Calculated properties

Re2Al (space group I4/mmm), exchange of a host Re atom with a neighboring Re vacancy, 2.62 Å jump with fractional vector -0.5, 0.5, -0.16
functional: r2SCAN + a wind-force scattering model
remark: this method missed its lab check; rough, as the atom's moment jumps along the path; not relaxed in its magnetic state; its sign is often wrong in transition metals
electromigration wind-force coefficient K, Z*_wind × ρ, with j parallel to the jump vector (negative = force in the direction of electron flow): -267 μΩ·cm
electron-wind coefficient K = Z*_wind ρ for current along c (negative for a push along the electron flow): 69 μΩ·cm
K (Z_wind × ρ, electron wind), j ⊥ c, negative in the direction of electron flow: -447 μΩ·cm

yttrium monosilicide (YSi) (space group Cmcm), exchange of a host Y atom with a neighboring Y vacancy, 3.84 Å jump with fractional vector 0, 0, -1
functional: RPBE + a wind-force scattering model
remark: the same calculation in r2SCAN missed its lab check; its sign is often wrong in transition metals
electromigration wind-force coefficient K, Z*_wind × ρ, with j parallel to the jump vector (negative = force in the direction of electron flow): -248 μΩ·cm

tungsten disilicide (WSi2) (space group I4/mmm), exchange of a host W atom with a neighboring W vacancy, 3.21 Å jump with fractional vector 0, -1, 0
functional: LAK + a wind-force scattering model
remark: the same calculation in r2SCAN missed its lab check; the scattering model may not suit this case; its sign is often wrong in transition metals
electromigration wind-force coefficient K, Z*_wind × ρ, with j parallel to the jump vector (negative = force in the direction of electron flow): -3022 μΩ·cm

silver (Ag) (space group Fm-3m), hop of a single Si impurity into an adjacent Ag vacancy, 2.9 Å jump with fractional vector 0, 0.5, 0.5
functional: r2SCAN + a wind-force scattering model
remark: this method missed its lab check
electromigration wind-force coefficient K, Z*_wind × ρ, with j parallel to the jump vector (negative = force in the direction of electron flow): -559 μΩ·cm

triniobium aluminide (Nb3Al) (space group Pm-3n), exchange of a host Nb atom with a neighboring Nb vacancy, 3.18 Å jump with fractional vector -0.25, 0.5, -0.25
functional: r2SCAN + a wind-force scattering model
remark: this method missed its lab check; the lattice has imaginary phonons in one or more functionals; its sign is often wrong in transition metals
electromigration wind-force coefficient K, Z*_wind × ρ, with j parallel to the jump vector (negative = force in the direction of electron flow): -54 μΩ·cm

W (space group Im-3m), jump of one solute Ag atom into a neighboring W vacancy, 2.74 Å jump with fractional vector 0.5, 0.5, 0.5
functional: r2SCAN + a wind-force scattering model
remark: this method missed its lab check; its sign is often wrong in transition metals
electromigration wind-force coefficient K, Z*_wind × ρ, with j parallel to the jump vector (negative = force in the direction of electron flow): -97 μΩ·cm

niobium disilicide (NbSi2) (space group P6222), exchange of a host Si atom with a neighboring Si vacancy, 2.84 Å jump with fractional vector 0.32, -0.37, 0
functional: r2SCAN + a wind-force scattering model
remark: this method missed its lab check; the calculated sign isn't robust; its sign is often wrong in transition metals
electromigration wind-force coefficient K, Z*_wind × ρ, with j parallel to the jump vector (negative = force in the direction of electron flow): -27 μΩ·cm

iridium (Ir) (space group Fm-3m), hop of a single Ta impurity into an adjacent Ir vacancy, 2.72 Å jump with fractional vector 0, 0.5, 0.5
functional: RPBE + a wind-force scattering model
remark: the same calculation in r2SCAN missed its lab check; its sign is often wrong in transition metals
electromigration wind-force coefficient K, Z*_wind × ρ, with j parallel to the jump vector (negative = force in the direction of electron flow): 123 μΩ·cm

titanium trialuminide (Al3Ti) (space group I4/mmm), exchange of a host Al atom with a neighboring Al vacancy, 2.87 Å jump with fractional vector 0, -0.5, -0.25, from the 2b Al site to the 4d Al site, D022 structure
functional: RPBE + a wind-force scattering model
remark: the same calculation in r2SCAN missed its lab check; the scattering model may not suit this case; its sign is often wrong in transition metals
electromigration wind-force coefficient K, Z*_wind × ρ, with j parallel to the jump vector (negative = force in the direction of electron flow): -267 μΩ·cm

copper (Cu) (space group Fm-3m), hop of a single Zn impurity into an adjacent Cu vacancy, 2.53 Å jump with fractional vector 0, 0.5, 0.5
functional: RPBE + a wind-force scattering model
remark: the same calculation in r2SCAN missed its lab check
electromigration wind-force coefficient K, Z*_wind × ρ, with j parallel to the jump vector (negative = force in the direction of electron flow): -75 μΩ·cm

Al8Mo3 (space group C2/m), exchange of a host Al atom with a neighboring Al vacancy, 2.65 Å jump with fractional vector -0.04, -0.5, 0.18, from the 4i Al site whose nearest neighbor is Al at 2.65 Å to an equivalent one, cell with β = 101°
functional: r2SCAN + a wind-force scattering model
remark: this method missed its lab check; the scattering model may not suit this case; may be far off, as the crystal has few carriers; the calculated sign isn't robust; its sign is often wrong in transition metals
electromigration wind-force coefficient K, Z*_wind × ρ, with j parallel to the jump vector (negative = force in the direction of electron flow): -527 μΩ·cm

AuAl (space group P21/m), exchange of a host Al atom with a neighboring Al vacancy, 3.43 Å jump with fractional vector 0, -1, 0, from the 2e Al site whose nearest neighbor is Au at 2.59 Å to an equivalent one, cell with β = 92°
functional: r2SCAN + a wind-force scattering model
remark: this method missed its lab check
electromigration wind-force coefficient K, Z*_wind × ρ, with j parallel to the jump vector (negative = force in the direction of electron flow): -62 μΩ·cm

tantalum (Ta) (space group Im-3m), hop of a single Cr impurity into an adjacent Ta vacancy, 2.86 Å jump with fractional vector 0.5, 0.5, 0.5
functional: PBEsol + a wind-force scattering model
remark: the same calculation in r2SCAN missed its lab check; the functionals differ widely; its sign is often wrong in transition metals
electromigration wind-force coefficient K, Z*_wind × ρ, with j parallel to the jump vector (negative = force in the direction of electron flow): 92 μΩ·cm

copper dialuminide (CuAl2) (space group I4/mcm), exchange of a host Al atom with a neighboring Al vacancy, 3.07 Å jump with fractional vector -0.32, 0, -0.5
functional: LAK + a wind-force scattering model
remark: the same calculation in r2SCAN missed its lab check
electromigration wind-force coefficient K, Z*_wind × ρ, with j parallel to the jump vector (negative = force in the direction of electron flow): -106 μΩ·cm

TiSi2 (space group Cmcm), jump of one host Ti atom into a neighboring Ti vacancy, 3.53 Å jump with fractional vector 1, 0, 0
functional: PBEsol + a wind-force scattering model
remark: the same calculation in r2SCAN missed its lab check; its sign is often wrong in transition metals
electromigration wind-force coefficient K, Z*_wind × ρ, with j parallel to the jump vector (negative = force in the direction of electron flow): -435 μΩ·cm

Al2Ti (space group Cmmm), jump of one host Al atom into a neighboring Al vacancy, 2.86 Å jump with fractional vector 0.5, -0.17, 0, from the 2d Al site to the 4j Al site, with the a axis shorter than b
functional: LAK + a wind-force scattering model
remark: the same calculation in r2SCAN missed its lab check; the scattering model may not suit this case; its sign is often wrong in transition metals
electromigration wind-force coefficient K, Z*_wind × ρ, with j parallel to the jump vector (negative = force in the direction of electron flow): -53 μΩ·cm

gold (Au) (space group Fm-3m), hop of a single Zn impurity into an adjacent Au vacancy, 2.92 Å jump with fractional vector 0, 0.5, 0.5
functional: PBEsol + a wind-force scattering model
remark: the same calculation in r2SCAN missed its lab check
electromigration wind-force coefficient K, Z*_wind × ρ, with j parallel to the jump vector (negative = force in the direction of electron flow): -65 μΩ·cm

dinickel silicide (Ni2Si) (space group Pnma), exchange of a host Si atom with a neighboring Si vacancy, 3.11 Å jump with fractional vector -0.5, 0, 0.27
functional: PBEsol + a wind-force scattering model
remark: the same calculation in r2SCAN missed its lab check; may depend on the cell's size; its sign is often wrong in transition metals
electromigration wind-force coefficient K, Z*_wind × ρ, with j parallel to the jump vector (negative = force in the direction of electron flow): 116 μΩ·cm

ruthenium (Ru) (space group P63/mmc), hop of a single Ti impurity into an adjacent Ru vacancy, 2.7 Å jump with fractional vector 1, 1, 0
functional: LAK + a wind-force scattering model
remark: the same calculation in r2SCAN missed its lab check; its sign is often wrong in transition metals
electromigration wind-force coefficient K, Z*_wind × ρ, with j parallel to the jump vector (negative = force in the direction of electron flow): 85 μΩ·cm

Mo (space group Im-3m), jump of one solute Pt atom into a neighboring Mo vacancy, 2.73 Å jump with fractional vector 0.5, 0.5, 0.5
functional: r2SCAN + a wind-force scattering model
remark: this method missed its lab check; its sign is often wrong in transition metals
electromigration wind-force coefficient K, Z*_wind × ρ, with j parallel to the jump vector (negative = force in the direction of electron flow): -183 μΩ·cm

Al3Lu (space group Pm-3m), exchange of a host Al atom with a neighboring Al vacancy, 2.94 Å jump with fractional vector 0.5, 0, 0.5
functional: r2SCAN + a wind-force scattering model
remark: this method missed its lab check; its sign is often wrong in transition metals
electromigration wind-force coefficient K, Z*_wind × ρ, with j parallel to the jump vector (negative = force in the direction of electron flow): -98 μΩ·cm

Pt2Al3 (space group P-3m1), exchange of a host Al atom with a neighboring Al vacancy, 2.87 Å jump with fractional vector 0.33, 0.67, -0.29, from the 2d Al site to an equivalent one
functional: PBEsol + a wind-force scattering model
remark: the same calculation in r2SCAN missed its lab check; its sign is often wrong in transition metals
electromigration wind-force coefficient K, Z*_wind × ρ, with j parallel to the jump vector (negative = force in the direction of electron flow): -72 μΩ·cm

pentamolybdenum trisilicide (Mo5Si3) (space group I4/mcm), exchange of a host Mo atom with a neighboring Mo vacancy, 2.72 Å jump with fractional vector 0.2, -0.2, 0, from the 16k Mo site to an equivalent one
functional: RPBE + a wind-force scattering model
remark: the same calculation in r2SCAN missed its lab check; the calculated sign isn't robust; its sign is often wrong in transition metals
electromigration wind-force coefficient K, Z*_wind × ρ, with j parallel to the jump vector (negative = force in the direction of electron flow): 4 μΩ·cm

aluminum (Al) (space group Fm-3m), hop of a single Ag impurity into an adjacent Al vacancy, 2.83 Å jump with fractional vector 0, 0.5, 0.5
functional: PBEsol + a wind-force scattering model
remark: the same calculation in r2SCAN missed its lab check
electromigration wind-force coefficient K, Z*_wind × ρ, with j parallel to the jump vector (negative = force in the direction of electron flow): -91 μΩ·cm

Al2Sc (space group Fd-3m), exchange of a host Al atom with a neighboring Al vacancy, 2.67 Å jump with fractional vector 0, 0.25, 0.25
functional: PBEsol + a wind-force scattering model
remark: the same calculation in r2SCAN missed its lab check; its sign is often wrong in transition metals
electromigration wind-force coefficient K, Z*_wind × ρ, with j parallel to the jump vector (negative = force in the direction of electron flow): -177 μΩ·cm

rhodium (Rh) (space group Fm-3m), hop of a single Ge impurity into an adjacent Rh vacancy, 2.69 Å jump with fractional vector 0, 0.5, 0.5
functional: PBEsol + a wind-force scattering model
remark: the same calculation in r2SCAN missed its lab check; its sign is often wrong in transition metals
electromigration wind-force coefficient K, Z*_wind × ρ, with j parallel to the jump vector (negative = force in the direction of electron flow): 60 μΩ·cm

dizirconium silicide (Zr2Si) (space group I4/mcm), exchange of a host Si atom with a neighboring Si vacancy, 2.65 Å jump with fractional vector 0, 0, -0.5
functional: LAK + a wind-force scattering model
remark: the same calculation in r2SCAN missed its lab check; the scattering model may not suit this case; its sign is often wrong in transition metals
electromigration wind-force coefficient K, Z*_wind × ρ, with j parallel to the jump vector (negative = force in the direction of electron flow): 352 μΩ·cm

Pd2Al3 (space group P-3m1), exchange of a host Pd atom with a neighboring Pd vacancy, 4.3 Å jump with fractional vector 0.33, 0.67, 0.69
functional: r2SCAN + a wind-force scattering model
remark: this method missed its lab check; its sign is often wrong in transition metals; the jump passes through an intermediate minimum
electromigration wind-force coefficient K, Z*_wind × ρ, with j parallel to the jump vector (negative = force in the direction of electron flow): -244 μΩ·cm
electron-wind coefficient K = Z*_wind ρ for current along c (negative for a push along the electron flow): -200 μΩ·cm
K (Z_wind × ρ, electron wind), j ⊥ c, negative in the direction of electron flow: -336 μΩ·cm

niobium (Nb) (space group Im-3m), hop of a single Rh impurity into an adjacent Nb vacancy, 2.86 Å jump with fractional vector 0.5, 0.5, 0.5
functional: r2SCAN + a wind-force scattering model
remark: this method missed its lab check; its sign is often wrong in transition metals
electromigration wind-force coefficient K, Z*_wind × ρ, with j parallel to the jump vector (negative = force in the direction of electron flow): 80 μΩ·cm

Al3Li (space group Pm-3m), jump of one host Li atom into a neighboring Li vacancy, 4 Å jump with fractional vector 1, 0, 0
functional: PBEsol + a wind-force scattering model
remark: the same calculation in r2SCAN missed its lab check; the calculated sign isn't robust
electromigration wind-force coefficient K, Z*_wind × ρ, with j parallel to the jump vector (negative = force in the direction of electron flow): -18 μΩ·cm

ditantalum silicide (Ta2Si) (space group I4/mcm), exchange of a host Si atom with a neighboring Si vacancy, 2.53 Å jump with fractional vector 0, 0, 0.5
functional: LAK + a wind-force scattering model
remark: the same calculation in r2SCAN missed its lab check; the calculated sign isn't robust; its sign is often wrong in transition metals
electromigration wind-force coefficient K, Z*_wind × ρ, with j parallel to the jump vector (negative = force in the direction of electron flow): 13 μΩ·cm

Zr4Al3 (space group P6/mmm), exchange of a host Zr atom with a neighboring Zr vacancy, 2.58 Å jump with fractional vector 0, 0, 0.48, from the 2e Zr site to an equivalent one
functional: RPBE + a wind-force scattering model
remark: the same calculation in r2SCAN missed its lab check; the scattering model may not suit this case; not relaxed in its magnetic state; its sign is often wrong in transition metals
electromigration wind-force coefficient K, Z*_wind × ρ, with j parallel to the jump vector (negative = force in the direction of electron flow): 362 μΩ·cm